Computed values

Formula	Space group	Functional	Bulk elastic modulus [GPa]
intermetallic Ti7PtAg4	C2/m, #12	PET-OMat-S (machine-learned potential)	109